Simulation summary

At the HSE06 level, SeF4 in P212121 shows a calculated band gap of 6.1 eV. According to r2SCAN+rVV10, K3AcPu2Te6 in C2/m has a calculated band gap of 0.7 eV. At the HSE06 level, Dy(IO3)3 in P2_1/c, #14 (remark: 4f levels left out) shows a calculated band gap of 4.9 eV. At the HSE06 level, HfV2O6 in C2/m shows a calculated band gap of 3.0 eV. According to HSE06, Na3Sc3MoO8 in C2/m, #12 has a calculated band gap of 1.8 eV. At the HSE06 level, Ba4RhAsBr2 in P2/m shows a calculated band gap of 1.2 eV. According to HSE06, Hg3ZrS2Cl6 in P21/c has a calculated band gap of 3.9 eV. At the HSE06 level, Ga2AlTe3 in C2/m shows a calculated band gap of 1.6 eV.